Simulation summary

## Fe5Sn (P2/m)
SOGGA results
net magnetic moment μ: 1.75 Bohr magnetons per atom

## (110)-oriented LuFeNO surface (P4/mmm), 9.2-Å-thick slab
hybrid DFT (HSE06) results
net magnetic moment μ: 1.00 Bohr magnetons per atom

## Ti5MnIr6 (P2/m), (001) surface, 13.2 Å film
hybrid DFT (HSE06) results
remark: not the ground state
net magnetic moment μ: 0.34 Bohr magnetons per atom

## RhAg2F8 (C2/m)
HISS results
net magnetic moment μ: 0.27 Bohr magnetons per atom

## Pd6MnNiS8 (P2/m)
DFT (r2SCAN) results
net magnetic moment μ: 0.25 Bohr magnetons per atom

## (0001)-oriented Rh4Ni surface (R-3m), 10.7-Å-thick slab
DFT (r2SCAN) results
net magnetic moment μ: 0.56 Bohr magnetons per atom

## 1T-VS2 (P-3m1)
r2SCAN+D3(BJ) results
net magnetic moment μ: 0.32 Bohr magnetons per atom

## (101)-oriented FeIn2S4 surface (I-42m), 9.9-Å-thick slab
hybrid DFT (HSE06) results
net magnetic moment μ: 0.57 Bohr magnetons per atom

## Hf2TiVN4 (R-3m), (11-20) surface, 7.7 Å film
DFT (PBEsol) results
net magnetic moment μ: 0.07 Bohr magnetons per atom

## RbMnP (P4/nmm)
DFT-LDA results
net magnetic moment μ: 0.56 Bohr magnetons per atom

## Ir4Co, (0001) film, about 11 Å thick ({111} on the underlying cubic axes), with Rh for the outermost Ir
DFT-LDA results
net magnetic moment μ: 0.33 Bohr magnetons per atom

## Ca2MnI6 (R-3), 2D form, 1 monolayer
r2SCAN+rVV10 results
net magnetic moment μ: 0.56 Bohr magnetons per atom

## (001)-oriented Ti4VN4 surface (I4/m), 6.3-Å-thick slab
TM results
net magnetic moment μ: 0.11 Bohr magnetons per atom

## Cr2In4Se7S (Cm)
hybrid DFT (HSE06) results
net magnetic moment μ: 0.51 Bohr magnetons per atom

## Mn2Cu2N (P4/mmm)
DFT-LDA results
net magnetic moment μ: 1.33 Bohr magnetons per atom

## FeCoNi3 (I4mm), (100) surface, 3.7 Å film
hybrid DFT (HSE06) results
remark: doubtful: the cells may be in different spin or electronic states, so their differences needn't come from the stated change
net magnetic moment μ: 1.59 Bohr magnetons per atom

## Fe5PtPdNi3 (Amm2), (010) surface, 3.6 Å film
hybrid DFT (HSE06) results
net magnetic moment μ: 1.98 Bohr magnetons per atom

## (001)-oriented NdScGe surface (I4/mmm), 7.9-Å-thick slab
PBEsol+SOC results
net magnetic moment μ: 1.26 Bohr magnetons per atom

## Cs2NiPdC4N4Br2 (I4/mmm)
DFT (PBEsol) results
net magnetic moment μ: 0.14 Bohr magnetons per atom

## (010)-oriented MnZnF4 surface (P2_1/c), 7.2-Å-thick slab
SOGGA results
remark: not the ground state
net magnetic moment μ: 0.83 Bohr magnetons per atom

## Ba4Ir2O9 (P-3m1)
v2-sregTM results
net magnetic moment μ: 0.27 Bohr magnetons per atom

## Ta2VC2, film, in (11-20) orientation,, roughly 9 angstroms thick, using the ordered phase's crystallographic axes, outermost tantalum atoms replaced by niobium
DFT (PBEsol) results
net magnetic moment μ: 0.04 Bohr magnetons per atom

## GdCuO2 (R-3m)
HISS results
net magnetic moment μ: 1.75 Bohr magnetons per atom

## (100)-oriented RhPt2Zn surface (I4/mmm), 5.8-Å-thick slab
DFT (r2SCAN) results
net magnetic moment μ: 0.02 Bohr magnetons per atom

## MnIr2Al4 (R-3m)
DFT-LDA results
net magnetic moment μ: 0.43 Bohr magnetons per atom

## CoSb2F12 (P-1)
hybrid DFT (HSE06) results
net magnetic moment μ: 0.20 Bohr magnetons per atom

## (001)-oriented Co8Al surface (I4/mmm), 3.5-Å-thick slab
DFT (r2SCAN) results
net magnetic moment μ: 1.67 Bohr magnetons per atom

## (100)-oriented Co2Ge surface (Pnma), 4.9-Å-thick slab
DFT (r2SCAN) results
net magnetic moment μ: 1.03 Bohr magnetons per atom

## CeOBiS2 (P4/nmm)
DFT (r2SCAN) results
net magnetic moment μ: 0.15 Bohr magnetons per atom

## Mn2Ga2Sn, film, in (0001) orientation,, approximately 15 Å thick, indexed in the unit cell of the ordered structure
DFT (r2SCAN) results
net magnetic moment μ: 1.29 Bohr magnetons per atom

## Sr2IrO4 (I4/mmm)
DFT (r2SCAN) results
net magnetic moment μ: 0.14 Bohr magnetons per atom
expt.: Sr2IrO4 (K2NiF4 type): saturation moment per atom 0.02 μB (in a saturating field, weak ferromagnetism of canted antiferromagnet, isothermal magnetisation)

## Mn8P2Sb5As (Cm)
DFT (PBEsol) results
net magnetic moment μ: 0.93 Bohr magnetons per atom